DFT results

[r2SCAN] SrMnGe3 (P63/mmc): Fermi-level density of states = 0.28 per eV per atom
[r2SCAN] Sr6Mg5In (Cmmm): Fermi-level density of states = 0.78 per eV per atom
[r2SCAN] ScNi9In2 (R-3m): Fermi-level density of states = 0.81 per eV per atom
[r2SCAN] Ag2Au2Sn (P4/mbm): Fermi-level density of states = 0.29 per eV per atom